Computed values

Q: What does LDA give for the (110) facet of tetragonal V2Sc (I4/mmm, No. 139) (6.7 Å thick layer) (remark: doubtful: it includes the strain energy of another functional's geometry)?
A: The γ_surf is 2.22 J/m².

Task: estimate the r²SCAN+SOC result for the (11-20) facet of rhombohedral Hg2NaKBr6 (R-3, No. 148) (3.6 Å thick layer) (remark: doubtful: it includes the strain energy of another functional's geometry).
Answer: γ_surf 0.09 J/m²